amorphous In-Zn oxide (In:Zn = 2:1), In atom (bonded to 5 O; to 4 O without the defect; 3.18 Å from the defect) at an O vacancy (charge +2; the missing O was bonded to 3 In; nearest metals In at 2.4 Å, In at 2.5 Å, Zn at 2.8 Å, In at 3.2 Å and In at 3.4 Å)
functional: DFT (r2SCAN)
remark: such values missed their lab check, which had only other elements; a learned potential made the glass
¹¹⁵In quadrupole coupling C_Q (eQV_zz/h): 291 MHz
electric field gradient asymmetry parameter: 0.77